Computed values

HSE06 ΔSCF predicts that a Hf atom (bonded to 6 O at 2.10 to 2.34 Å and 1 Si at 2.83 Å; 1.9 Å from the defect's centre; 1.3 Å into the orthorhombic Hf0.5Zr0.5O2 from the interface) at an O vacancy (charge -1; spin moment 1 μB; 0.3 Å into the orthorhombic Hf0.5Zr0.5O2 from the interface) in a stack of layer of (100)-oriented o-Hf<sub>0.5</sub>Zr<sub>0.5</sub>O<sub>2</sub> with an amorphous SiO<sub>2</sub> underlayer (remark: atoms' shifts narrowly missed their lab check; one small model of the interface; the alloy is an ordered stand-in; the mean of any spin-split line; the frozen core made Hf's shifts 21% too large in test molecules) has a Hf 4f core-level shift (CLS) referenced to the same atom in the defect-free cell of -1.43 eV.
PBEsol ΔSCF on r2SCAN+rVV10 geometries predicts that a C atom (bonded to 3 H and N; one of 2 alike) of intact adsorbed 1,3-dimethylimidazol-2-ylidene on hydroxylated m-HfO<sub>2</sub>(-111) with terminal and bridging OH coverages of 2.3 and 2.3 nm⁻² (θ = 0.76 nm⁻²) (remark: not checked against measurements) has a core-level C 1s binding-energy shift (relative to C bonded to 3 H and N in gaseous IMe) of -0.36 eV.
PBEsol on r2SCAN geometries predicts that the intrinsic stacking fault (ISF) on (111) in gallium antimonide (No. 216) (3% compressive strain normal to the plane, including the work done against the constant normal stress) (remark: not checked against measurements) has a fault energy per unit area of 59.3 mJ/m².
r2SCAN + a Boltzmann size-effect model predicts that full-Heusler LiIrGa<sub>2</sub> ((001) surface orientation, [110] transport direction, no grain boundaries, purely diffuse surface scattering) (remark: not checked against measurements; its bulk resistivity comes from a calculation that missed its lab check) has an electrical resistivity at T = 295 K for a square cross-section interconnect line with 5 nm width of 33.7 micro-ohm cm, an electrical resistivity at T = 295 K for a square cross-section interconnect line with 10 nm width of 25.3 micro-ohm cm and an electrical resistivity at T = 295 K for a square cross-section interconnect line with 20 nm width of 21.2 micro-ohm cm.
r2SCAN ΔSCF on r2SCAN+rVV10 geometries gives a Si atom (bonded to 2 H and 2 N, and to 2 Ni of the surface) of intact adsorbed SiH2(NMe2)2 on bare NiAl(110) surface (θ = 1.08 nm⁻²) (remark: not checked against measurements) a core-level Si 2p3/2 binding-energy shift (relative to Si bonded to 2 H and 2 N in gaseous SiH2(NMe2)2, after adding the adsorbate-free surface's work function) of -0.54 eV, an initial-state part of the Si 2p3/2 shift (relative to Si bonded to 2 H and 2 N in gaseous SiH2(NMe2)2, after adding the adsorbate-free surface's work function) of 2.35 eV and a final-state (screening) part of the Si 2p3/2 shift (relative to Si bonded to 2 H and 2 N in gaseous SiH2(NMe2)2, after adding the adsorbate-free surface's work function) of -2.89 eV.
r2SCAN ΔSCF on r2SCAN+rVV10 geometries gives a C atom (bonded to 2 H and 2 C; C-C 1.50 to 1.52 Å) of intact adsorbed Ru(EtCp)2 on bare RuAl(110) surface (θ = 1.00 nm⁻²) (remark: not checked against measurements; partly dissociated, with a bond stretched by over 18%; at best metastable, as a reacted form is lower) a core-level C 1s binding-energy shift (relative to C bonded to 2 H and 2 C in gaseous Ru(EtCp)2, after adding the adsorbate-free surface's work function) of -0.54 eV, an initial-state part of the C 1s shift (relative to C bonded to 2 H and 2 C in gaseous Ru(EtCp)2, after adding the adsorbate-free surface's work function) of 1.44 eV and a final-state (screening) part of the C 1s shift (relative to C bonded to 2 H and 2 C in gaseous Ru(EtCp)2, after adding the adsorbate-free surface's work function) of -1.98 eV.
ωB97X-D3(BJ) predicts that gaseous SiH(NMe2)3⁺ (doublet, cation of: tris(dimethylamino)silane (3DMAS)) has a zero-point energy correction of 7.034 eV.
rev-vdW-DF2 predicts that Ti<sub>5</sub>Si<sub>3</sub>(0001) slab with Si/Ti termination and a CH<sub>3</sub>CH(CH<sub>3</sub>)O adsorbate layer (slab cell with a surface area of 1.44 nm²) (remark: the surface itself rearranges; a forced packing, past saturation; the program warned about an electronic state) has a φ (coverage 6.3 nm⁻²) of 3.10 eV and a mean Bader charge per adsorbate at 6.3 per nm² of -0.61 e.
DLPNO-CCSD(T)/CBS//B3LYP-D4 plus ωB97M-V/SMD solvation gives the aqueous cleavage of the Si-Cl bond of Si(OH)3-Cl by HF2⁻ (3 further explicit waters, etchant at 1 mol/L, associative path) (remark: this method missed its lab check; the change with temperature is unreliable) a log10 k (Eyring, per bond, k in s⁻¹, 80 °C, 1 M etchant) of 6.8.
r2SCAN-D4//ωB97X-D3(BJ) gives the gas-phase dissociative electron attachment e⁻ + MgH(iPr) → Mg(iPr) + H⁻ (remark: not checked against measurements) a 0 K thermochemical limit for the reaction of 2.06 eV.
HSE06-D3(BJ)//r2SCAN+rVV10 predicts that the reaction C4H12NSi* + H2O → C4H13NOSi + H* at a full inhibitor layer of bis(dimethylamino)dimethylsilane (bound by SiMe2(NMe2)2 + H* → SiC4H12N* + C2H7N; 1.4 per nm²) on Cu<sub>2</sub>O(100) surface bearing 5.6 bridging OH groups per nm², representing the native oxide of copper (in-plane cell area 1.43 nm²) (remark: r2SCAN+rVV10 missed its lab check on layers' densities and losses) has a ΔE‡ (from the adsorbed state) of 1.82 eV, a ΔE‡ relative to the separated reactants of 1.28 eV, an E(adsorbed products) − E(separated reactants) of -0.01 eV, an energy of the separated products relative to the separated reactants of 1.10 eV and an energy required to desorb the gaseous product of 1.10 eV.
PBEsol gives Al-doped, O-deficient Pca2_1 Hf<sub>0.5</sub>Zr<sub>0.5</sub>O<sub>2</sub> with Al on 6.25% of cation sites and O vacancies on 1.56% (charge-compensating) plus 1.56% (uncompensated) of the O sites (cell and ions relaxed to zero stress, single Hf<sub>15</sub>Zr<sub>15</sub>Al<sub>2</sub>O<sub>62</sub> SQS cell, single-domain state, 1 along the long axis, 3 along P measured from the fluorite phase) (remark: not checked against measurements) a piezoelectric coefficient e<sub>33</sub> of -1.44 C m⁻², a piezoelectric coefficient e<sub>31</sub> of -1.66 C m⁻², a piezoelectric coefficient e<sub>32</sub> of -1.40 C m⁻², a piezoelectric coefficient e<sub>15</sub> of -0.43 C m⁻² and a piezoelectric coefficient e<sub>24</sub> of 0.87 C m⁻².
r2SCAN+rVV10 predicts that HCOOH adsorbed on amorphous SiO2 with 4.1 OH per nm² (1.45 nm² cell) (remark: not checked against measurements; one patch of a glass that a learned potential made; the slab has a lower form) has an adsorption energy of the intact molecule, negative when bound of -0.91 eV.
r2SCAN+rVV10 predicts that the reaction BH3(g) → BH2* + H* (dissociative adsorption) at the two atoms of one dimer (bare Si and bare Si) on clean Si(001)-(2×1) under +3.0% biaxial strain (in-plane supercell area 2.51 nm²) (remark: this method missed its lab check on barriers) has a transition-state energy relative to the adsorbed state of 0.08 eV, a ΔE<sub>TS</sub> with reactants at infinite separation as reference of -2.19 eV and a barrier for the reverse reaction of 0.03 eV.
RPBE predicts that Cu adatom (single) on Cu(111), top layer Cu_3Mo in composition (remark: not checked against measurements; the added element's arrangement is assumed) has a lowest-barrier direction's hop activation energy of 0.131 eV and an E<sub>exch</sub>, barrier for swapping with a top-layer atom of 0.491 eV.
HSE06 (relaxed in HSE06) gives N occupying the oxygen site in amorphous 2:3:1 In-Ga-Zn oxide (O site, first shell in the undefected cell: 2 Ga at 1.95, 2.12 Å + 2 In at 2.13, 2.30 Å) (remark: a learned potential made the glass; not checked against measurements, and a related check on crystals missed; the RPA puts such levels lower in energy; one site in one model) a transition level (1-/1+) below E<sub>c</sub> of 1.02 eV.
r2SCAN predicts that theta-phase CuAl<sub>2</sub>, (101)[010] symmetric tilt GB, Ag on Al site (solute at the most compressed Al site of the GB, 1 atom per 0.92 nm²) (remark: not checked against measurements; a lower structure of the clean boundary exists) has a segregation energy from substitutional solution in the CuAl<sub>2</sub> bulk (negative when the solute is bound) of -0.07 eV.
r2SCAN predicts that a Zn atom (neighbours O at 1.96, 2.02 and 2.08 Å; H at 1.68 Å; nearest metal Zn at 2.79 Å; 1.68 Å from the defect) at an O vacancy holding one H (charge +1; as H on metal; the missing O was bonded to 4 In and 1 Zn; nearest metals Zn at 1.9 Å, In at 2.4 Å, In at 2.6 Å, In at 2.8 Å and In at 2.8 Å) in amorphous In-Zn mixed oxide with a molar In-to-Zn ratio of 5:1 (remark: not checked against measurements; a learned potential made the glass; without the cell's charged background, about 0.2 eV higher per unit of positive charge; with the core hole its sign may differ) has a Zn 1s XPS binding energy shift (initial-state approximation) referenced to the mean of all Zn sites in the defect-free film of 0.88 eV and an initial-state Zn 1s core-level binding energy shift relative to the same atom in the defect-free structure of 0.95 eV.
PBE0-D3(BJ)//ωB97X-D3(BJ) predicts that the gas-phase reaction SiCl3(CH2CH2CH3) + SiH(OSiH3)3 → SiHCl2(CH2CH2CH3) + SiCl(OSiH3)3 (second reactant: a molecular model of a hydride; surface modeled: silica) (remark: not checked against measurements) has an enthalpy change from reactants to products at 298 K of -5.8 kJ mol⁻¹.
r2SCAN+rVV10 gives the etch step (*N)2(*NH)SiF + HF(g) → (*N)2SiF2···*NH2 (HF adding across the Si-N back bond (to *NH)) on β-Si3N4(0001) with 6.0 F and 6.0 NH per nm² (1.50 nm² cell) (remark: charges from the smooth valence density) a Bader effective charge of the reacting Si atom at the reaction's saddle point of 3.15 e, a Bader effective charge of the reacting N atom at the reaction's saddle point of -1.89 e, a Bader effective charge of the reacting F atom at the reaction's saddle point of -0.80 e and a Bader effective charge of the reacting H atom at the reaction's saddle point of 0.61 e.
r2SCAN-D4//ωB97X-D3(BJ) gives the gas-phase ion-pair formation e⁻ + GeCl2(NMe2)2 → GeCl2(NMe2)⁻ + NMe2⁺ + e⁻ (remark: not checked against measurements; a ground state's spin is unsure; the ion is taken intact, though it has a lower isomer) a 0 K thermochemical limit for the reaction of 8.37 eV.
HSE06-D3(BJ)//r2SCAN+rVV10 predicts that the reaction Mo(NMe2)3* + H2 → MoH(NMe2)2* + HNMe2 on a-Al<sub>2</sub>O<sub>3</sub> (7.2 OH/nm²) after the reaction O-H* + Mo(NMe2)4 → O-Mo(NMe2)3* + HNMe2 (in-plane cell area 1.11 nm²) (remark: not checked against measurements; a spin crossing wasn't calculated; a structure isn't fully relaxed; its electronic state is in doubt; one patch of a glass that a learned potential made; the path was followed in a higher electronic state; the precursor's own reaction is doubtful; the slab has a lower form) has a ΔE‡ (from the adsorbed state) of 0.75 eV.
PBEsol on HSE06 geometries gives interstitial H (charge -1; 4.5 Å into the Si from the interface; nearest its centre are H at 0.0 Å, Si at 1.7 Å and Si at 2.5 Å) in a stack of SiO<sub>2</sub>/Si(110) interface (remark: atoms' shifts narrowly missed their lab check; one small model of the interface) a defect-induced initial-state Si 2p core-level shift for one atom 1.7 Å from the defect center of -0.48 eV, an average initial-state Si 2p BE shift due to the defect for 3 atoms 2.5 Å from its center of -0.36 eV, an average initial-state Si 2p BE shift due to the defect for 2 atoms 2.6 Å from its center of -0.49 eV, a defect-induced initial-state Si 2p core-level shift for one atom 2.7 Å from the defect center of -0.50 eV, a defect-induced initial-state Si 2p core-level shift for one atom 2.8 Å from the defect center of -0.27 eV and a defect-induced initial-state Si 2p core-level shift for one atom 2.9 Å from the defect center of -0.31 eV.
rev-vdW-DF2 predicts that the reaction MoH(Cp)* → MoH* + (Cp)* on Mo/N-terminated β-Mo2N(001) (remark: this method puts whole depositions too far uphill) has a reaction energy E<sub>rxn</sub>, non-interacting separate adsorbates of 0.95 eV.